Calculated properties

| Crystal | Symmetry | System | expt. | Method | Remark | Result |
|---|---|---|---|---|---|---|
| Cs10MoAs14O2S2I2 | P1, No. 1 | - | - | DFT-r2SCAN | - | calculated band gap Eg 0.94 eV |
| Co2Zn2Al | I4/mmm, No. 139 | - | - | r2SCAN+rVV10 | - | highest magnetic moment on any atom 0.82 μB; saturation magnetization 0.00 T; absolute spin polarisation at the Fermi level 0.00 %; ferromagnetic stabilization energy relative to the lowest competing magnetic order -12 meV per magnetic atom |
| HfGeAs2 | Cmcm, No. 63 | - | - | r2SCAN+rVV10 | - | calculated band gap Eg 0.00 eV |
| cupric arsenate (Cu3(AsO4)2) | P-1, No. 2 | - | Cu3(AsO4)2 (P21/c): formation enthalpy = -1522.6 kJ/mol (298 K) | r2SCAN+U | - | formation energy -1.18 eV per atom |
| Cu3GaO6 | R3, No. 146 | - | - | r2SCAN+rVV10 | - | calculated direct gap Eg^dir 0.91 eV |
| AgBiRuO4 | P1, No. 1 | - | - | r2SCAN+rVV10 | - | highest magnetic moment on any atom 1.32 μB; saturation magnetization 0.00 T; absolute spin polarisation at the Fermi level 0.00 % |
| Nb4Mn6CoSi | P-3m1 | (01-13) surface, no spin | - | DFT-PBEsol | - | E_surf 3.14 J/m2 |
| CoSnO4 | Cmcm, No. 63 | - | - | r2SCAN+U+rVV10 | - | net magnetic moment μ 0.00 μB/atom |
| Sc3BBi | Pm-3m, No. 221 | - | - | DFT-r2SCAN | - | net magnetic moment μ 0.00 μB/atom |
| Rh5As2 | P4/nmm | - | - | r2SCAN+rVV10 | - | theoretical density 10.49 g/cm3; energy above the convex hull of competing phases 44 meV per atom; atomisation energy per atom 5.43 eV per atom; N(EF) 0.54 per eV per atom |
| Sc2TaS5 | P-1 | - | - | r2SCAN+rVV10 | the magnetic order is undecided | highest magnetic moment on any atom 0.12 μB; saturation magnetization 0.00 T; absolute spin polarisation at the Fermi level 0.00 %; ferromagnetic stabilization energy relative to the lowest competing magnetic order -1 meV per magnetic atom |
| MnFeVO5 | Pnma | - | - | r2SCAN+U | - | bulk elastic modulus 102 GPa |